compound  space group  system  theory  remark  lowest principal value of the elastic dipole tensor for q = -1, E_F = E_VBM (positive = expansive) [eV]  second-largest principal value of the elastic dipole tensor P_ij at q = -1 with the Fermi level at the valence band edge (positive sign for expansion) [eV]  largest principal value of the elastic dipole tensor in charge state -1 with the Fermi level at the VBM (positive for lattice expansion) [eV]
4H-carborundum  P6_3mc  oxygen–oxygen complex (OC–OC), in its lowest form at each charge  DD-r2SCAN  not checked against measurements  -2.0  2.2  12.7